tetragonal OsAl2 (I4/mmm) by MS2 → heat of formation -0.54 eV per atom
orthorhombic CsLu7Se11 (Cmce) by AM05 → heat of formation -1.77 eV per atom
orthorhombic Cs2MgSn3Se8 (P212121), geometry optimized at the r²SCAN+rVV10 level by G0W0 from HSE06 → calculated minimum direct band gap 2.87 eV; vs measured: band gap 1.92 eV (orthorhombic)
orthorhombic Sm4GaSbS9 (Aea2) by vdW-DF2 (remark: 4f levels left out) → calculated E_gap 2.06 eV; vs measured: band gap 2.23 eV (orthorhombic)